Relaxed structures from a DFT study of Ni on Si's site in SiGe (F-43m)

They can include metastable forms and reference structures, such as a clean host or a free molecule. Learned potentials proposed many of the starting structures, and made any amorphous part.

A periodic cell (Ge128NiSi127, charge +1, net moment 1 μB), relaxed in r2SCAN:
256
Lattice="-11.0934 11.0934 11.0934 11.0934 -11.0934 11.0934 11.0934 11.0934 -11.0934" pbc="T T T"
Si 6.936 9.705 -6.937
Ge 8.321 5.545 -5.544
Ge 13.871 5.546 -5.535
Ge 11.093 8.317 -5.546
Ge 8.321 11.091 -5.55
Si 4.159 4.162 -4.159
Si 6.931 6.935 -4.159
Si 12.474 6.934 -4.154
Si 9.704 9.707 -4.159
Si 6.933 12.486 -4.167
Si 9.699 4.167 -4.141
Si 15.252 4.159 -4.149
Ge 2.772 2.773 -2.774
Ge 8.315 2.775 -2.762
Ge 13.866 2.774 -2.761
Ge 5.544 5.55 -2.773
Ge 11.091 5.552 -2.762
Ge 8.316 8.322 -2.773
Ge 5.546 11.089 -2.785
Ge 8.317 13.867 -2.774
Ge 5.544 16.638 -2.776
Ge 2.773 19.411 -2.774
Si 4.158 1.389 -1.386
Si 9.702 1.387 -1.379
Si 15.256 1.387 -1.379
Si 1.386 4.161 -1.388
Si 6.925 4.165 -1.38
Si 12.479 4.164 -1.379
Si 4.152 6.94 -1.386
Si 9.701 6.941 -1.38
Si 6.926 9.714 -1.386
Si 4.151 12.489 -1.404
Si 6.927 15.251 -1.388
Si 4.157 18.021 -1.388
Ge 8.314 -0.002 0.004
Ge 13.871 -0.005 0.003
Ge 19.418 -0.001 0.003
Ge 0.001 2.775 -0.001
Ge 5.541 2.774 0.003
Ge 11.088 2.778 0.003
Ge 16.644 2.776 0.004
Ge 2.769 5.55 0
Ge 8.306 5.561 0.001
Ge 13.868 5.552 0.004
Ge 0.006 8.332 -0.002
Ge 5.517 8.349 -0.004
Ge 11.092 8.325 0.003
Ge 8.316 11.097 0
Ge 2.695 11.172 -0.014
Ge 0.078 13.789 -0.013
Ge 5.534 13.86 -0.002
Ge 2.766 16.628 -0.002
Ge 0.003 19.41 0
Si 1.386 1.387 1.387
Si 6.928 1.387 1.387
Si 12.479 1.387 1.387
Si 18.031 1.387 1.387
Si -1.383 4.163 1.386
Si 4.155 4.163 1.387
Si 9.697 4.169 1.388
Si 15.262 4.169 1.385
Si 1.386 6.94 1.387
Si 12.479 6.938 1.387
Si 6.913 6.953 1.391
Si 9.703 9.711 1.387
Si -1.335 9.759 1.386
Si 4.107 9.759 1.388
Ni 1.386 12.479 1.387
Si 6.926 12.48 1.387
Si -1.335 15.201 1.388
Si 4.107 15.201 1.385
Si 1.386 18.02 1.387
Si -1.383 20.797 1.387
Ge 0.001 -0.002 2.774
Ge 5.541 -0.001 2.771
Ge 11.088 -0.005 2.77
Ge 16.644 -0.002 2.769
Ge -2.769 2.774 2.771
Ge 2.772 2.775 2.774
Ge 8.314 2.776 2.769
Ge 13.871 2.778 2.77
Ge 0.003 5.55 2.773
Ge 5.54 5.552 2.772
Ge 11.091 5.552 2.769
Ge -2.745 8.349 2.777
Ge 2.766 8.332 2.775
Ge 8.314 8.327 2.772
Ge 5.534 11.1 2.775
Ge 0.077 11.172 2.787
Ge 2.694 13.789 2.786
Ge -2.762 13.86 2.775
Ge 8.316 13.863 2.773
Ge 0.006 16.628 2.775
Ge 5.517 16.611 2.777
Ge -2.767 19.408 2.772
Ge 2.769 19.41 2.773
Si 1.386 -1.388 4.161
Si 6.925 -1.392 4.153
Si 12.479 -1.39 4.152
Si -1.386 1.389 4.159
Si 4.158 1.385 4.159
Si 9.702 1.387 4.152
Si 15.256 1.387 4.152
Si -4.153 4.165 4.153
Si 1.386 4.161 4.161
Si 6.93 4.162 4.157
Si 12.48 4.164 4.152
Si -1.379 6.94 4.159
Si 4.157 6.939 4.161
Si 9.704 6.936 4.157
Si -4.154 9.715 4.159
Si 1.395 9.716 4.177
Si 6.927 9.709 4.161
Si -1.378 12.489 4.177
Si 4.15 12.471 4.176
Si 1.377 15.244 4.177
Si 6.926 15.245 4.159
Si -4.155 15.251 4.161
Si -1.385 18.021 4.161
Si 4.152 18.02 4.159
Ge 5.544 -2.777 5.546
Ge 11.091 -2.778 5.535
Ge 16.643 -2.776 5.54
Ge 2.772 0 5.547
Ge 8.315 -0.002 5.535
Ge 13.866 0 5.534
Ge 0 2.773 5.547
Ge 5.545 2.776 5.544
Ge 11.093 2.774 5.534
Ge 16.644 2.775 5.535
Ge 2.773 5.549 5.547
Ge 8.316 5.55 5.54
Ge -2.772 5.55 5.546
Ge 13.868 5.552 5.535
Ge -5.544 8.322 5.546
Ge 5.544 8.322 5.549
Ge 11.09 8.321 5.544
Ge 8.317 11.094 5.547
Ge -5.545 13.867 5.547
Ge -0.005 8.321 5.558
Ge -2.773 11.089 5.559
Ge 2.778 11.088 5.573
Ge -0.006 13.872 5.573
Ge 5.545 13.871 5.558
Si 9.704 -6.934 6.933
Si 6.931 -4.162 6.932
Si 12.474 -4.161 6.927
Si 4.159 -1.388 6.933
Si 9.699 -1.394 6.914
Si 15.252 -1.386 6.922
Si 1.386 1.387 6.933
Si 6.932 1.381 6.927
Si 12.48 1.387 6.917
Si -1.387 4.162 6.933
Si 4.161 4.159 6.934
Si 9.707 4.159 6.922
Si 15.26 4.167 6.914
Si -4.158 6.935 6.932
Si 1.392 6.933 6.94
Si 6.935 6.931 6.935
Si 12.485 6.934 6.927
Si -6.932 9.707 6.933
Si -1.386 9.708 6.944
Si 9.707 9.705 6.934
Si -4.161 12.486 6.94
Si 1.386 12.48 6.949
Si 6.933 12.474 6.94
Si 4.167 9.699 6.952
Ge 8.321 -8.318 8.323
Ge 5.549 -5.544 8.327
Ge 11.093 -5.544 8.32
Ge 2.775 -2.772 8.323
Ge 8.321 -2.772 8.317
Ge 13.871 -2.773 8.308
Ge -0.001 0 8.319
Ge 5.549 0 8.32
Ge 11.087 -0.006 8.293
Ge 2.773 2.773 8.319
Ge 8.321 2.778 8.308
Ge 13.872 2.779 8.293
Ge -0.003 5.545 8.323
Ge 5.55 5.545 8.321
Ge 11.088 5.546 8.308
Ge -2.777 8.317 8.327
Ge 2.775 8.315 8.331
Ge 8.321 8.317 8.321
Ge -5.549 11.091 8.323
Ge -0.001 11.093 8.333
Ge 5.551 11.091 8.331
Si 9.708 -9.709 9.707
Si 6.936 -6.931 9.71
Si 4.162 -4.157 9.71
Si 9.708 -4.154 9.705
Si 1.384 -1.385 9.707
Si 6.939 -1.385 9.705
Si 12.47 -1.378 9.689
Si -1.389 1.386 9.705
Si 4.161 1.387 9.705
Si 9.716 1.377 9.69
Si 1.388 4.158 9.707
Si 6.94 4.152 9.708
Si 12.489 4.151 9.69
Si -1.389 6.93 9.71
Si 4.165 6.926 9.713
Si 9.714 6.926 9.708
Si -4.164 9.705 9.71
Si 1.386 9.703 9.715
Si 6.94 9.702 9.713
Ge 8.326 -5.541 11.094
Ge 5.552 -2.767 11.094
Ge 2.775 0.001 11.092
Ge 8.332 0.007 11.092
Ge -0.002 2.772 11.092
Ge 5.549 2.77 11.094
Ge -2.78 5.54 11.094
Ge 2.774 5.542 11.096
Ge 8.349 5.517 11.09
Ge -5.554 8.314 11.094
Ge -0.003 8.315 11.097
Ge 5.56 8.306 11.094
Ge -8.322 11.092 11.092
Si 6.953 -4.14 12.476
Si 4.162 -1.383 12.48
Si 1.386 1.387 12.48
Si 6.94 1.387 12.48
Si -1.39 4.156 12.48
Si 4.162 4.156 12.48
Si -4.181 6.913 12.476
Si 1.386 6.929 12.48
Si 6.953 6.913 12.484
Si -6.938 9.704 12.48
Si -1.396 9.698 12.478
Si 4.168 9.698 12.482
Ge 5.56 -5.533 13.866
Ge 2.774 -2.769 13.864
Ge -0.002 0.001 13.868
Ge 5.549 0.004 13.866
Ge 2.775 2.772 13.868
Ge -0.002 5.542 13.864
Ge 5.552 5.54 13.866
Ge -2.788 8.306 13.866
Ge 2.775 8.315 13.863
Si 4.165 -4.152 15.247
Si -1.392 6.926 15.247
Si 1.388 -1.385 15.253
Si -1.389 1.387 15.255
Si 4.161 1.386 15.255
Si 1.384 4.158 15.253
Si 4.162 6.93 15.25
Ge 2.773 0 16.641
Ge -0.001 2.773 16.641
Ge -2.777 5.545 16.639
Ge 2.775 5.545 16.637
Si 1.386 1.387 18.027
Ge 0 0 19.413
Si 1.386 -1.388 20.799

A periodic cell (Ge128NiSi127, net moment 2 μB), relaxed in r2SCAN:
256
Lattice="-11.0934 11.0934 11.0934 11.0934 -11.0934 11.0934 11.0934 11.0934 -11.0934" pbc="T T T"
Si 9.705 9.705 -9.706
Ge 8.319 8.32 -8.319
Si 9.711 6.937 -6.934
Si 6.933 9.707 -6.933
Ge 8.323 5.548 -5.547
Ge 13.871 5.55 -5.549
Ge 5.546 8.32 -5.547
Ge 11.099 8.327 -5.547
Ge 8.319 11.094 -5.546
Ge 5.547 13.866 -5.543
Si 6.933 6.932 -4.162
Si 12.485 6.938 -4.163
Si 4.161 9.705 -4.16
Si 9.706 9.708 -4.161
Si 6.934 12.476 -4.155
Si 4.163 15.254 -4.156
Ge 8.32 2.775 -2.777
Ge 5.545 5.545 -2.777
Ge 11.098 5.548 -2.778
Ge 8.32 8.319 -2.776
Ge 5.547 11.086 -2.767
Ge 11.09 11.093 -2.771
Ge 2.778 13.865 -2.768
Ge 8.318 13.865 -2.768
Si 9.709 1.391 -1.389
Si 6.933 4.16 -1.389
Si 12.492 4.163 -1.399
Si 4.157 6.929 -1.389
Si 9.709 6.933 -1.392
Si 1.386 9.706 -1.386
Si 6.934 9.694 -1.379
Si 4.163 12.475 -1.381
Si 9.703 12.475 -1.381
Si 1.399 15.25 -1.373
Ge 2.772 0.004 0
Ge 8.319 0.022 0.01
Ge 13.868 -0.001 -0.001
Ge 5.54 2.775 -0.006
Ge 11.111 2.772 -0.018
Ge 16.641 2.771 -0.005
Ge 2.755 5.548 -0.018
Ge 8.326 5.545 -0.006
Ge 13.872 5.548 -0.005
Ge 5.547 8.297 0.011
Ge 11.093 8.316 0
Ge 2.776 11.086 0.004
Ge 8.318 11.083 0.006
Ge 0.004 13.865 0.006
Ge 5.549 13.864 0.005
Ge 2.782 16.643 0.01
Ge 0.001 19.414 0.003
Si 4.166 -1.369 1.393
Si 9.702 -1.372 1.391
Si 15.253 -1.385 1.388
Si 1.38 1.387 1.384
Si 6.94 1.433 1.408
Si 12.483 1.391 1.385
Si 18.025 1.383 1.383
Si 4.138 4.158 1.366
Si 9.727 4.161 1.366
Si 15.256 4.159 1.383
Si 1.383 6.929 1.385
Si 6.925 6.886 1.408
Si 12.485 6.933 1.384
Si -1.387 9.705 1.388
Si 4.163 9.692 1.391
Si 9.7 9.688 1.393
Si 1.391 12.475 1.391
Si 6.932 12.473 1.39
Si -1.383 15.254 1.39
Si 4.165 15.252 1.393
Si 1.391 18.031 1.39
Ge 2.779 -2.763 2.775
Ge 8.317 -2.762 2.777
Ge 13.86 -2.766 2.774
Ge -0.003 0.001 2.773
Ge 5.552 0.032 2.78
Ge 11.082 0.023 2.775
Ge 16.64 0 2.774
Ge 2.766 2.775 2.768
Ge 13.87 2.776 2.773
Ge 19.412 2.772 2.771
Ge 8.299 2.882 2.792
Ge 5.566 5.437 2.793
Ge -0.004 5.545 2.773
Ge 11.099 5.545 2.768
Ge -2.775 8.32 2.774
Ge 2.783 8.297 2.775
Ge 8.314 8.288 2.78
Ge 0.006 11.086 2.774
Ge 5.549 11.082 2.777
Ge 11.087 11.083 2.775
Ge -2.771 13.866 2.774
Ge 2.777 13.864 2.776
Ge 8.317 13.863 2.776
Ge 0.004 16.642 2.775
Si 4.163 -4.153 4.161
Si 9.703 -4.153 4.16
Si 15.248 -4.156 4.161
Si 1.393 -1.374 4.159
Si 6.933 -1.367 4.16
Si 12.472 -1.373 4.162
Si -1.389 1.388 4.161
Si 4.18 1.433 4.168
Si 9.685 1.434 4.153
Si 15.255 1.388 4.16
Si -4.161 4.16 4.16
Si 1.383 4.16 4.16
Ni 6.933 4.16 4.161
Si 12.482 4.16 4.16
Si -1.389 6.932 4.16
Si 4.181 6.886 4.153
Si 9.686 6.887 4.169
Si -4.161 9.707 4.16
Si 1.394 9.693 4.162
Si 6.933 9.687 4.16
Si 12.472 9.694 4.159
Si -1.383 12.476 4.161
Si 4.163 12.473 4.16
Si 9.703 12.473 4.161
Si -4.161 15.253 4.16
Si 1.391 15.253 4.16
Ge 8.317 -5.543 5.544
Ge 13.861 -5.545 5.545
Ge 5.549 -2.762 5.544
Ge 11.087 -2.762 5.546
Ge 2.783 0.022 5.546
Ge 8.313 0.032 5.541
Ge 13.869 0.002 5.548
Ge -0.004 2.775 5.548
Ge 5.565 2.882 5.527
Ge 8.3 5.439 5.527
Ge 13.87 5.545 5.548
Ge -5.546 8.32 5.547
Ge -0.003 8.318 5.548
Ge 5.552 8.288 5.541
Ge 11.083 8.298 5.546
Ge -2.774 11.094 5.546
Ge 2.779 11.083 5.546
Ge 8.317 11.082 5.544
Ge 0.004 13.865 5.545
Ge 5.549 13.863 5.544
Ge 11.099 2.776 5.553
Ge -2.775 5.548 5.55
Ge 2.767 5.545 5.553
Si 15.249 -6.933 6.931
Si 6.932 -4.153 6.93
Si 12.474 -4.155 6.931
Si 4.163 -1.372 6.93
Si 9.7 -1.368 6.927
Si 1.383 1.39 6.936
Si 6.925 1.434 6.912
Si 12.485 1.387 6.936
Si -1.39 4.159 6.938
Si -4.161 6.937 6.938
Si 1.38 6.933 6.936
Si 6.941 6.887 6.913
Si 12.483 6.93 6.936
Si -6.934 9.705 6.932
Si -1.388 9.708 6.934
Si 4.166 9.688 6.927
Si 9.702 9.693 6.93
Si -4.16 12.481 6.932
Si 1.391 12.475 6.93
Si 6.933 12.473 6.93
Si -1.383 15.253 6.931
Si 4.165 15.255 6.928
Si 4.138 4.161 6.955
Si 9.727 4.159 6.955
Ge 5.549 -5.544 8.316
Ge 11.084 -5.544 8.311
Ge 2.776 -2.766 8.317
Ge 8.318 -2.762 8.315
Ge 13.865 -2.773 8.318
Ge 5.547 0.023 8.31
Ge 11.093 0.004 8.321
Ge 2.755 2.772 8.338
Ge 8.325 2.776 8.326
Ge -5.545 5.549 8.325
Ge -0.006 5.548 8.325
Ge 5.54 5.545 8.326
Ge 11.111 5.548 8.338
Ge -8.318 8.321 8.322
Ge -2.775 8.327 8.326
Ge 2.772 8.316 8.321
Ge 8.319 8.298 8.31
Ge -5.548 11.095 8.318
Ge 0.001 11.093 8.318
Ge 5.547 11.083 8.315
Ge 11.09 11.086 8.317
Ge 2.782 13.864 8.311
Ge 8.317 13.864 8.316
Si 6.933 -6.933 9.702
Si 12.467 -6.937 9.694
Si 4.163 -4.155 9.702
Si 9.703 -4.155 9.702
Si 1.386 -1.386 9.707
Si 6.934 -1.374 9.7
Si 4.157 1.391 9.71
Si 9.709 1.387 9.713
Si -4.161 4.16 9.712
Si 1.373 4.163 9.72
Si 6.933 4.16 9.71
Si -6.931 6.938 9.712
Si -1.391 6.938 9.712
Si 4.157 6.933 9.713
Si 9.709 6.93 9.71
Si -9.707 9.706 9.707
Si -4.162 9.72 9.714
Si 1.386 9.707 9.707
Si 6.931 9.694 9.7
Si -6.937 12.48 9.701
Si 4.163 12.475 9.702
Si 9.702 12.475 9.702
Ge 11.087 -8.322 11.089
Ge 8.318 -5.545 11.089
Ge 5.547 -2.766 11.088
Ge 11.091 -2.773 11.092
Ge 2.771 -0.001 11.096
Ge 8.32 0.002 11.096
Ge -0.01 2.771 11.103
Ge 5.545 2.776 11.097
Ge -2.776 5.55 11.098
Ge 2.768 5.548 11.099
Ge 8.32 5.545 11.097
Ge -5.546 8.331 11.1
Ge -0.004 8.327 11.097
Ge 5.545 8.319 11.096
Ge 8.319 11.086 11.088
Si 9.703 -6.933 12.476
Si 6.934 -4.156 12.476
Si 4.161 -1.385 12.48
Si 1.381 1.382 12.484
Si 6.933 1.388 12.482
Si -1.393 4.161 12.486
Si 4.155 4.159 12.484
Si -4.16 6.941 12.484
Si 1.381 6.938 12.484
Si 6.933 6.932 12.482
Ge 5.547 -5.546 13.864
Ge 2.775 -2.775 13.866
Ge 5.546 0 13.868
Ge 2.768 2.771 13.869
Ge -0.005 5.55 13.87
Ge 5.543 5.548 13.868
Ge -5.545 5.551 13.87
Si 4.161 -4.161 15.254
Si 4.155 1.383 15.253
Si -4.161 4.16 15.254
Si 1.381 4.16 15.254
Ge 2.767 -0.007 16.64
Ge -0.005 2.77 16.638
Ge 5.543 2.772 16.64
Si 1.381 1.382 18.023
Si -1.393 4.159 18.021
Ge 2.768 2.772 19.408
